Computed values

At the PBE0-D3(BJ)/SMD//B3LYP-D4 level, splitting of Si(CH3)2(OH)–OSi(OH)3 (a cluster mimicking low-k organosilica) at the Si–O bond by HF and H3O⁺ acting together in water (3 further explicit waters, etchant at 1 mol/L, its parts already together, direct path with no adduct) (remark: this method missed its lab check; a lower path may exist) shows a largest free energy barrier at 25 °C measured from the reactants or any preceding minimum of 79.9 kJ mol⁻¹ and a log10 of the pseudo-first-order Eyring rate constant per bond in s⁻¹ at 25 °C and 1 mol/L preassociated etchant of -1.2. According to r2SCAN+rVV10 with HSE06 band edges, Ge on Mo's site in 2H-MoSe2 (P63/mmc) (in the growth that favours it most, with chemical potentials relative to the elements of -0.07 eV for Ge and -1.44 eV for Mo) (remark: not checked against measurements) has an E_form at the VBM (q = +1) of 3.09 eV, an E_form at the VBM (q = 0) of 3.12 eV, an E_form at the VBM (q = -1) of 3.62 eV, an E_form at the VBM (q = -2) of 4.53 eV and a formation energy with the Fermi level at midgap of 2.92 eV. At the scalar-relativistic MP2 level, a pair of neutral Mg and Ag atoms in vacuum (lowest electronic state found, relative to the separate atoms) (remark: not checked against measurements) shows an E_int at R = 0.5 Å of 1087.1 eV, an E_int at R = 0.6 Å of 618.8 eV, an E_int at R = 0.7 Å of 374.4 eV, an E_int at R = 0.8 Å of 236.9 eV, an E_int at R = 0.9 Å of 153.5 eV and an E_int at R = 1 Å of 98.61 eV. At the GGA-PBEsol level, the band of the Hf-O stretch of OH bonded to Hf (one mode per cell) at the reacting site before the step (O)2HfCl2* + H2O → (O)2HfCl(OH)* + HCl (earlier: HfCl4 binds at O-H and loses Cl as HCl, then the grafted group loses Cl as HCl to another O-H) on hydroxylated m-HfO2(-111) (2.3 terminal OH and 2.3 μ-OH per nm²) (1.3 nm² cell) (remark: not checked against measurements) shows an infrared intensity I⊥ (per cell, field perpendicular to the surface plane) of 32 km/mol. At the r2SCAN+rVV10 level, the etch step (*Ge)SiHF2 + HCl(g) → *GeH + SiHClF2(g) (HCl breaking the last Si-Ge back bond) on Ge(111) with a monolayer of H (one on each outermost Ge atom) (1.25 nm² cell) shows a ZPE correction to the activation energy from the adsorbed state of -0.04 eV, a ZPE correction to the transition-state energy relative to the separated reactants of -0.01 eV, a zero-point energy term in the adsorption energy of the pre-reaction complex of 0.03 eV and a change in zero-point energy from isolated reactants to isolated products of 0.05 eV. At the ωB97X-D3(BJ) level, gaseous AlHI2⁺ (doublet, cation of: hydridodiiodoaluminium) shows a zero-point energy of 0.234 eV. According to B2GP-PLYP-D3(BJ)//ωB97X-D3(BJ), the gas-phase dissociative ionization e⁻ + WF3 → WF2 + F⁺ + 2 e⁻ (remark: not checked against measurements; a ground state's spin is unsure) has a reaction threshold energy from thermochemistry at 0 K of 22.59 eV. According to HSE06 + one-dimensional multiphonon theory, a substitutional sodium impurity at the gallium site in GaN (net spin 2 μB at charge 0 and 1 μB at charge -1) (remark: the carrier changes its orbital on the way; from an extrapolated curve; other routes probably dominate; depends on where the coupling is taken; such values missed their lab check badly, and real capture can be far faster) has a direct nonradiative multiphonon hole capture cross section at room temperature, initial charge state -1 of 2.7e-15 cm², a direct nonradiative multiphonon hole capture cross section at T = 150 K, initial charge state -1 of 3.1e-15 cm², a direct nonradiative multiphonon hole capture cross section at T = 450 K, initial charge state -1 of 3.2e-15 cm², a direct multiphonon rate coefficient for hole capture at room temperature into the defect with initial charge q = -1 of 2.7e-08 cm³/s and an activation energy of the hole capture cross section near 300 K for charge state -1 of 0.01 eV.